First-principles data

Ru in Fm-3m, Cr_Ru at the (111) intrinsic stacking fault
functional: DFT-r2SCAN
magnetic moment of the chromium atom on the lattice site closest to the fault: 1.69 μB
μ(Cr) far from the fault: 2.24 μB